[HSE06 hybrid DFT] BiScS3 [P21/m], (10-1) surface plane, S termination above ScS, from the bulk band edges: ionization potential = 6.2 eV
[r2SCAN meta-GGA] LaAl4 [I4/mmm], (101) surface plane, La termination above Al: electron work function = 2.4 eV
[r2SCAN meta-GGA] CuCrZrS4 [Imma], (110) surface plane, half a plane of Cu termination above S: tensile surface stress τ averaged over in-plane directions = 0.3 N/m
[HSE06 hybrid DFT] LiTl(IO3)4 [P-1]: calculated E_g (monolayer) = 3.87 eV